Crystal	Space group	Case	Functional	Remark	Total magnetic moment per atom [μB per atom]
Ti2CoGa3 intermetallic	No. 194	-	HISS	-	0.59
Co2PdNi2 intermetallic	No. 139	(101) facet, thickness t = 10.0 Å	DFT-r2SCAN	-	1.15
NiBi2O6	P42/mnm	-	SOGGA	doubtful	0.14
ilmenite-type sodium manganese trichloride	-	-	DD-RSH-CAM	-	1.00
uranium chromium oxide UCrO4	No. 14	(001) facet, thickness t = 10.7 Å	PBEsol+U	-	0.67
lanthanum zinc chromium oxide La2ZnCrO6	No. 148	(11-20) facet, thickness t = 5.5 Å	DFT-r2SCAN	-	0.20
NbNi8 intermetallic	No. 139	(100) facet, thickness t = 15.0 Å	BEEF-vdW	-	0.21
Pt2Ni5 intermetallic	No. 12	(100) facet, thickness t = 4.0 Å	DFT-r2SCAN	-	0.84